Computed values

N on O's site near the interface of amorphous SiO2 on amorphous InGaZnO4, 1.3 Å into the amorphous InGaZnO4 from interface 1, at a site bonded to 1 Ga + 2 In
functional: HSE06
remark: one site in one model; the glass itself may hold the carrier; includes a wider rearrangement of the stack; a lower state of another sort isn't counted; not converged with the cell's size; an unsure charge correction; this method missed its lab check
transition level above valence band of amorphous InGaZnO4 (+5/0): 1.95 eV
transition level below conduction band of amorphous InGaZnO4 (+5/0): 0.68 eV
transition level above valence band of amorphous SiO2 (+5/0): 2.32 eV
transition level below conduction band of amorphous SiO2 (+5/0): 5.15 eV